Computed values

cubic Cu (Fm-3m, No. 225), decohesion at a (111) layer of calcium atoms substituting for copper, Ca areal density 4.52 nm⁻², i.e. 1 per 4 in-plane primitive cells, uncharged cell, interlayer spacing 2.06 Å at the cut by RPBE on rescaled r²SCAN geometries (remark: not checked against measurements) => change in rigid work of separation per Ca atom relative to the pure crystal -0.65 eV, σ_max of the rigid traction–separation curve (estimated at the r²SCAN peak position) 13.3 GPa, relative shift of the maximum traction from the pure-crystal value, estimated at the opening of maximum traction in r2SCAN -23.5 %